{"compound": "TeSeO₄", "space_group": "Pmc2₁, no. 26", "method": "MACE-MPA-0+D3(BJ) (machine-learned potential)", "remark": "doubtful: it relaxed to a cell whose proportions differ from the given one's by over 8%", "ω_max(Γ) of the simulation cell [cm^-1]": 827.9, "mixing energy relative to SeO₂ and TeO₂ in the Pmc21 structure [meV/atom]": 3.024}
{"compound": "TiVAl2", "space_group": "P4/mmm", "system": "neutral V vacancy, 36-atom cell", "method": "r2SCAN", "density of states within about 0.4 eV of the Fermi energy [states/eV per atom]": 0.698}
{"compound": "AgAlSiS₄", "space_group": "I4̄, no. 82", "system": "tin substituting for aluminum, 1 in every 5 substituted", "method": "HSE06", "computed E_gap (HOMO-LUMO) [eV]": 0.710, "net spin magnetisation per cell [μB]": 1, "largest atomic spin magnetic moment [μB]": 0.206}
{"compound": "Ca₂Ga₂O₅", "space_group": "Ima2, no. 46", "system": "selenium substituting for oxygen (6-fold site), 1 in every 20 substituted", "method": "DD-r2SCANH", "computed maximum gap around the Fermi energy [eV]": 4.519, "computed E_gap (HOMO-LUMO) [eV]": 4.519}
{"compound": "Sr4RhAg2", "space_group": "C2/m", "system": "(110) surface, 4.4 Å film", "method": "r2SCAN+rVV10", "remark": "doubtful: it includes the strain energy of another functional's geometry", "E_surf [J/m^2]": 0.69}
{"compound": "Sc2Ru3In", "space_group": "Cmmm", "system": "(100) surface, 6.6 Å film", "method": "r2SCAN+D3(BJ)-ATM", "density of states within about 0.2 eV of the Fermi energy [states/eV per atom]": 0.995}
{"compound": "LaPdSi(112̄0) surface", "space_group": "P6₃/mmc, no. 194", "system": "d_slab = 8.4 Å", "method": "r2SCAN", "mean nearest-neighbour distance [Å]": 2.646, "height difference between the highest and lowest nuclei in the film [Å]": 6.417, "minimum nearest-neighbour distance [Å]": 2.412}
{"compound": "LaSb2", "space_group": "P4/nmm", "method": "LDA", "density of states within about 0.2 eV of the Fermi energy [states/eV per atom]": 0.843}
{"compound": "Ti₄AlC₂S(112̄0) surface", "space_group": "P6̄m2, no. 187", "system": "d_slab = 6.2 Å", "method": "LDA", "remark": "doubtful: it includes the strain energy of another functional's geometry", "E_surf [J/m^2]": 2.69}
{"compound": "Ca₂CuO₃", "space_group": "Immm, no. 71", "system": "chlorine substituting for oxygen (next to 2 Cu), 1 in every 15 substituted", "method": "LDA", "remark": "doubtful: it includes the strain energy of another functional's geometry", "substitution energy E_sub [eV]": 3.41}
{"compound": "Sr5Cu2O8", "space_group": "I4/mmm", "system": "Ba substituting for Sr (site 2 of 2), 1 in 15", "method": "PBEsol", "substitution energy E_sub [eV]": 0.60}
{"compound": "NaNiO₂(010) surface", "space_group": "Pmmn, no. 59", "system": "d_slab = 4.5 Å", "method": "r2SCAN+rVV10", "work function [eV]": 4.14}
{"compound": "KZnP", "space_group": "P63/mmc", "system": "(11-20) surface, 6.1 Å film", "method": "PBEsol", "ionisation energy [eV]": 4.01}
{"compound": "ordered PtS₀.₄Se₁.₂Te₀.₄", "space_group": "Cm, no. 8", "system": "neutral platinum vacancy (next to 2 S, 3 Se and 1 Te), 30-atom cell, chemical potentials of the pure elements", "method": "r2SCAN+D3(BJ)", "E_f [eV]": 2.84}
{"compound": "ordered Zr₀.₇₅Ti₀.₂₅O₂", "space_group": "I4̄2m, no. 121", "system": "neutral titanium antisite on the zirconium site (8-fold site), 24-site supercell", "method": "LDA", "computed maximum gap around the Fermi energy [eV]": 2.332, "computed E_gap (HOMO-LUMO) [eV]": 2.332}
{"compound": "Sr₃BeN₂O", "space_group": "P4/mmm, no. 123", "system": "gallium substituting for beryllium, 1 in every 4 substituted", "method": "WC", "remark": "doubtful: it includes the strain energy of another functional's geometry", "substitution energy E_sub [eV]": 2.03}